DFT results

PET-OMat-S (machine-learned potential) predicts that neutral Zn on the Hg site (Zn_Hg) in ordered Hg0.5Zn0.5S (space group R3m) (relative to the pure elements, supercell of 28 atoms) has a formation energy E_f of -1.5 eV. PET-MAD-S 1.6+D3(BJ) (machine-learned potential) predicts that the neutral H interstitial (H_i) in GaAl5As6 (space group Cm) (relative to the pure elements, supercell of 36 atoms) has a formation energy E_f of 1.6 eV. DFT-PBE predicts that a neutral Cr monovacancy (V_Cr) in LiCrAsBr (space group P3m1) (relative to the pure elements, supercell of 36 atoms) has a formation energy E_f of 0.9 eV. DFT (LDA) gives a neutral Se vacancy in a sheet of Ga2SeS (48-atom cell, from the pure elements) (remark: doubtful: it includes the strain energy of another functional's geometry) a formation energy E_f of 2.4 eV. DFT-PBE gives a neutral Se-on-S antisite (site 3 of 4) in Cd3Hg2S4Se (space group Cm) (30-atom cell, from the pure elements) a formation energy E_f of 0.0 eV. PET-OMat-S (machine-learned potential) predicts that a neutral Pd vacancy in BaPd2As2 (space group P4/mmm) (30-atom cell, from the pure elements) (remark: doubtful: it relaxed to a cell whose proportions differ from the given one's by over 8%) has a formation energy E_f of 1.0 eV. DFT-PBEsol predicts that a neutral As monovacancy (V_As) in zinc blende indium arsenide (supercell size: 32 atoms, chemical potential limit: As-rich) (remark: doubtful: it includes the strain energy of another functional's geometry) has a formation energy E_f of 2.9 eV. DFT-r2SCAN predicts that neutral Ge on the Si site (Ge_Si) (next to 5 Si and 5 W) in W3Ge2Si4 (space group Fmm2) (relative to the pure elements, supercell of 27 atoms) (remark: doubtful: it includes the strain energy of another functional's geometry) has a formation energy E_f of 0.7 eV. DFT (LDA) predicts that a neutral O monovacancy (V_O) (next to 3 Mg and 1 Zn) in ordered Mg0.5Zn0.5O (space group P3m1) (relative to the pure elements, supercell of 36 atoms) (remark: doubtful: it includes the strain energy of another functional's geometry) has a formation energy E_f of 6.1 eV. DFT-PBE gives a neutral Al monovacancy (V_Al) in aluminum antimonide (space group F-43m) (supercell size: 32 atoms, chemical potential limit: Sb-rich) a formation energy E_f of 2.4 eV. DFT (LDA) predicts that a neutral O monovacancy (V_O) in ZnLa2TiO6 (space group R-3) (relative to the pure elements, supercell of 30 atoms) (remark: doubtful: it includes the strain energy of another functional's geometry) has a formation energy E_f of 5.5 eV. DFT (LDA) predicts that neutral S on the Se site (S_Se) (site 3 of 6) in ordered W0.75Mo0.25S0.5Se1.5 (space group P3m1) (relative to the pure elements, supercell of 36 atoms) (remark: doubtful: it includes the strain energy of another functional's geometry) has a formation energy E_f of -0.6 eV. PW91 predicts that a neutral Si-on-C antisite (site 2 of 3) in 6H-SiC (space group P63mc) (48-atom cell, C-rich) (remark: doubtful: it includes the strain energy of another functional's geometry) has a formation energy E_f of 5.5 eV. DFT-r2SCAN predicts that a neutral Bi monovacancy (V_Bi) in Na3BiSe4 (space group I-43m) (relative to the pure elements, supercell of 32 atoms) has a formation energy E_f of 0.8 eV. DFT-r2SCAN gives neutral Cl on the N site (Cl_N) in ScCu2N2Cl (space group P-6m2) (relative to the pure elements, supercell of 24 atoms) (remark: doubtful: it includes the strain energy of another functional's geometry) a formation energy E_f of -1.9 eV. RPBE gives a neutral Nb monovacancy (V_Nb) in ZrNbC2 (space group R-3m) (relative to the pure elements, supercell of 28 atoms) (remark: doubtful: it includes the strain energy of another functional's geometry) a formation energy E_f of 6.3 eV. DFT-r2SCAN gives a neutral N monovacancy (V_N) (site 2 of 2) in Ti2HfCN2 (space group Imm2) (relative to the pure elements, supercell of 30 atoms) a formation energy E_f of 3.2 eV. DFT-PBE gives a neutral Hf monovacancy (V_Hf) (6-fold site) in Hf3Ge2 (space group P4/mbm) (supercell size: 30 atoms, chemical potential limit: Ge-rich) (remark: doubtful: it includes the strain energy of another functional's geometry) a formation energy E_f of 1.8 eV. DFT-r2SCAN gives a neutral Ge vacancy in Ge3Si3N8 (space group R3) (28-atom cell, from the pure elements) (remark: doubtful: it includes the strain energy of another functional's geometry) a formation energy E_f of 8.1 eV. r2SCAN+D4 predicts that a neutral Al self-interstitial (Al_i) in InGa2Al3N6 (space group P3m1) (relative to the pure elements, supercell of 48 atoms) (remark: doubtful: it includes the strain energy of another functional's geometry) has a formation energy E_f of 5.2 eV. PET-OMat-S (machine-learned potential) predicts that a neutral Ti monovacancy (V_Ti) in ordered Hf0.2Zr0.4Ti0.4N (space group C2/m) (relative to the pure elements, supercell of 30 atoms) has a formation energy E_f of 2.6 eV. DFT-r2SCAN predicts that a neutral Sr interstitial in LiSrN (space group P42/mmc) (24-atom cell, from the pure elements) (remark: doubtful: it includes the strain energy of another functional's geometry) has a formation energy E_f of 3.4 eV. DFT-PBEsol gives a neutral Zr monovacancy (V_Zr) in ZrNbCN (space group P4/mmm) (+3.6% biaxial epitaxial strain on (001) (ordered-phase indexing), 32-atom simulation cell, elemental phases as reference) a formation energy E_f of 4.8 eV. SevenNet-0 (machine-learned potential) predicts that a neutral Pb monovacancy (V_Pb) in PbZnS2 (space group P63mc) (relative to the pure elements, supercell of 32 atoms) (remark: doubtful: it includes the strain energy of another functional's geometry) has a formation energy E_f of 1.7 eV. BLYP gives a neutral O interstitial in InSi2TaO8 (space group I-4m2) (36-atom cell, from the pure elements) (remark: doubtful: it includes the strain energy of another functional's geometry) a formation energy E_f of 2.6 eV. revPBE gives the neutral F interstitial (F_i) in ordered Ga0.5In1.5O3 (space group R3) (relative to the pure elements, supercell of 40 atoms) (remark: doubtful: it includes the strain energy of another functional's geometry) a formation energy E_f of 1.5 eV. DFT (LDA) gives a neutral Ge monovacancy (V_Ge) in ordered Ge0.125Si0.875 (space group Pm) (supercell size: 32 atoms, chemical potential limit: Ge-rich) (remark: doubtful: it includes the strain energy of another functional's geometry) a formation energy E_f of 3.7 eV. DFT-r2SCAN gives the neutral He interstitial (He_i) in HfZrCN (space group R3m) (relative to the pure elements, supercell of 28 atoms) a formation energy E_f of 4.0 eV. PET-OMat-S (machine-learned potential) predicts that a neutral N monovacancy (V_N) in ordered Sc0.5In0.5N (space group R-3m) (relative to the pure elements, supercell of 28 atoms) has a formation energy E_f of 2.3 eV. rVV10 gives a neutral Mg vacancy (site 2 of 4) in Mg6O5S (space group P2/m) (24-atom cell, from the pure elements) (remark: doubtful: it includes the strain energy of another functional's geometry) a formation energy E_f of 5.5 eV. DFT-PBE predicts that a neutral Si vacancy in GeSiO4 (space group P21) (24-atom cell, from the pure elements) (remark: doubtful: it includes the strain energy of another functional's geometry) has a formation energy E_f of 14.7 eV. DFT-PBE gives the neutral H interstitial (H_i) in ordered Si0.5Ge0.5 (space group Cm) (supercell size: 32 atoms, chemical potential limit: Ge-rich) (remark: doubtful: it includes the strain energy of another functional's geometry) a formation energy E_f of 1.7 eV.